Calculated properties

r2SCAN molecular dynamics run on α-cristobalite SiO2(101) slab with 4.9 Si–H units per nm², one impact of a neutral 25 eV Ar atom, incident along the normal, on a line that passes 0.66 Å from H 0.8 Å above the top and 1.16 Å from Si 0.5 Å below the top, slab at 0 K (remark: the total energy wasn't well conserved; one trajectory, not a mean) finished: maximum recoil energy Er,max of Si slab atoms = 3.40 eV, maximum recoil energy Er,max of O slab atoms = 4.70 eV, maximum recoil energy Er,max of H slab atoms = 2.31 eV
r2SCAN molecular dynamics run on rearranged form of bare β-Si3N4(0001), one impact of a neutral 15 eV Ar atom, incident along the normal, aimed at a point 0.1 Å from the highest atom, which is N, on a line that passes 0.10 Å from N at the top and 1.47 Å from Si 0.6 Å below the top, slab at 0 K (remark: not checked against measurements; one trajectory, not a mean) finished: final count N_broken of broken slab bonds = 0.00